Calculated properties

* ZrSnS3Te (P1), 3 + 3 superlattice: r²SCAN theoretical density 3.620 g/cm³, mean nearest-neighbor separation 2.468 angstrom, a-axis lattice constant 6.024 angstrom, length of lattice vector b 6.266 angstrom, c 16.23 angstrom, average distance between Sn and its 4 nearest neighbours 2.501 angstrom
* orthorhombic AuPt (Cmme), superlattice, 2/2 stacking: MACE-MPA-0 (machine-learned potential) mean atomic volume 17.0 Å^3/atom